{"formula": "FeAl2B2", "sg": "P4/mbm", "case": "neutral antisite B on the Fe sublattice (BFe), 40-atom cell", "xc": "HSE06", "electronic density of states near the Fermi level (within about 0.4 eV) [states/eV per atom]": 0.155, "spin polarization near EF [%]": 1.15, "net spin magnetization integrated over the cell [μ_B]": 7.167, "largest single-site spin moment (m_max) [μ_B]": 1.711}
{"formula": "cubic Laves phase NbCr2", "case": "substitutional Zr on the Cr site (ZrCr), 1 in 16", "xc": "N12", "electronic density of states near the Fermi level (within about 0.4 eV) [states/eV per atom]": 1.072}
{"formula": "Sr2Cu4Ga3Sn", "sg": "P-4m2", "case": "neutral Cu vacancy (site 3 of 3), 30-atom cell", "xc": "PBEsol", "electronic density of states near the Fermi level (within about 0.4 eV) [states/eV per atom]": 0.472}
{"formula": "A15 Mo3Ge", "case": "substitutional Pt on the Mo site (PtMo), 1 in 24", "xc": "r2SCAN+SOC", "electronic density of states near the Fermi level (within about 0.4 eV) [states/eV per atom]": 0.534}
{"formula": "RhNiP", "sg": "P4/nmm", "xc": "PBEsol", "electronic density of states near the Fermi level (within about 0.4 eV) [states/eV per atom]": 0.209}
{"formula": "SnGeSi4", "sg": "P3m1", "case": "substitutional Ga on the Ge site (GaGe) (next to 1 Ge and 3 Si), 1 in 6", "xc": "r2SCAN", "electronic density of states near the Fermi level (within about 0.4 eV) [states/eV per atom]": 0.077}
{"formula": "MgScCu2Ga2", "sg": "P-3m1", "case": "neutral antisite Ga on the Sc sublattice (GaSc), 36-atom cell", "xc": "HSE06", "electronic density of states near the Fermi level (within about 0.4 eV) [states/eV per atom]": 0.289}
{"formula": "AgCu7", "sg": "P2/m", "case": "substitutional Au on the Cu site (AuCu) (site 5 of 5), 1 in 28", "xc": "LDA", "electronic density of states near the Fermi level (within about 0.4 eV) [states/eV per atom]": 0.279}
{"formula": "ZrAgIn2", "sg": "P4/mmm", "xc": "SOGGA", "electronic density of states near the Fermi level (within about 0.4 eV) [states/eV per atom]": 0.405}
{"formula": "TiIr", "sg": "Cmcm", "xc": "r2SCAN-L", "electronic density of states near the Fermi level (within about 0.4 eV) [states/eV per atom]": 0.785}
{"formula": "CaZn2Al2", "sg": "P4/nmm", "case": "substitutional Sn on the Zn site (SnZn) (5-fold site), 25% Sn", "xc": "HSE06", "electronic density of states near the Fermi level (within about 0.4 eV) [states/eV per atom]": 0.229}
{"formula": "YSc2Pt9", "sg": "P4/mmm", "case": "substitutional W on the Sc site (WSc), 1 in 4", "xc": "BEEF-vdW", "electronic density of states near the Fermi level (within about 0.4 eV) [states/eV per atom]": 0.507}